DFT results

DFT-PBEsol predicts that Fe2PtMnNi4 (P4/mmm) has a volumetric mass density of 10.78 g/cc, an average nearest-neighbor distance of 2.506 Å, a cell length a of 3.579 Å, a lattice constant c of 7.173 Å and a ⟨d$_{NN}$⟩ (Mn site, 12-fold coordination) of 2.509 Å. DFT-PBEsol gives tetragonal Cd$_{3}$Be$_{2}$S$_{3}$Te$_{2}$ (No. 119) a volumetric mass density of 4.986 g/cc, an average nearest-neighbor distance of 2.419 Å, a cell length a of 4.000 Å, a lattice constant c of 29.42 Å and a ⟨d$_{NN}$⟩ (Be site, 4-fold coordination) of 2.339 Å. DFT-PBEsol predicts that Sc3As4 (I-43d) has a volumetric mass density of 5.486 g/cc, an average nearest-neighbor distance of 2.760 Å, a cell length a of 8.073 Å and a ⟨d$_{NN}$⟩ (Sc site, 8-fold coordination) of 2.795 Å. DFT (r2SCAN) predicts that cubic ZrB$_{12}$ (No. 225) (-1% biaxial strain in the (001) plane) has a volumetric mass density of 3.688 g/cc, an average nearest-neighbor distance of 1.752 Å, a shortest center-to-vertex distance in the Zr coordination polyhedron of 2.719 Å, a maximum distance from Zr to its first-shell neighbors of 2.752 Å and a strain along the (001) plane normal of 0.513 %. Experimentally, unstrained ZrB12 (D2f (UB12 type), Fm-3m) has a density of 3.63 g/cm³ (X-ray density). DFT (r2SCAN) predicts that In3Ga2P3Sb2 (Imm2) has a volumetric mass density of 5.077 g/cc, an average nearest-neighbor distance of 2.554 Å, a cell length a of 4.220 Å, a lattice parameter b of 4.244 Å, a lattice constant c of 29.97 Å and a ⟨d$_{NN}$⟩ (P site, 4-fold coordination) of 2.511 Å. DFT (r2SCAN) predicts that monoclinic LuY$_{5}$Bi$_{6}$ (No. 12) has a volumetric mass density of 8.284 g/cc, an average nearest-neighbor distance of 3.135 Å, a cell length a of 7.718 Å, a lattice parameter b of 13.36 Å, a lattice constant c of 7.722 Å and a ∠(a, c) of the conventional cell of 109.4 °. DFT (r2SCAN) predicts that tetragonal V$_{3}$Ag$_{2}$ (No. 139) has a volumetric mass density of 8.229 g/cc, an average nearest-neighbor distance of 2.626 Å, a cell length a of 3.022 Å, a lattice constant c of 16.28 Å and a ⟨d$_{NN}$⟩ (V site, 8-fold coordination) of 2.597 Å. DFT (r2SCAN) predicts that trigonal Zn$_{3}$SSe$_{2}$ (No. 156) has a volumetric mass density of 4.933 g/cc, an average nearest-neighbor distance of 2.396 Å, a cell length a of 3.934 Å, a lattice constant c of 19.39 Å and a ⟨d$_{NN}$⟩ (Zn site, 4-fold coordination) of 2.415 Å. DFT (r2SCAN) predicts that AgCuAl3 (Imm2) has a volumetric mass density of 5.532 g/cc, an average nearest-neighbor distance of 2.697 Å, a cell length a of 2.796 Å, a lattice parameter b of 3.781 Å, a lattice constant c of 14.33 Å and a ⟨d$_{NN}$⟩ (Ag site, 14-fold coordination) of 2.961 Å. DFT (r2SCAN) gives tetragonal AuCu$_{3}$ (No. 129) a volumetric mass density of 12.33 g/cc, an average nearest-neighbor distance of 2.517 Å, a cell length a of 2.911 Å and a lattice constant c of 12.32 Å. HSE06+D3 predicts that C4H6N2Se2Ge (Pmmn) has a volumetric mass density of 2.289 g/cc, an average nearest-neighbor distance of 1.249 Å, a cell length a of 7.869 Å, a lattice parameter b of 10.38 Å, a lattice constant c of 5.554 Å and an average distance from the Se site to its first coordination shell of 1.733 Å. DFT-PBEsol predicts that trigonal ordered CuGa$_{0.5}$In$_{0.5}$O$_{2}$ (No. 164) has a volumetric mass density of 6.338 g/cc, an average nearest-neighbor distance of 1.899 Å, a cell length a of 3.137 Å, a lattice constant c of 11.54 Å and a ⟨d$_{NN}$⟩ (In site, 6-fold coordination) of 2.146 Å.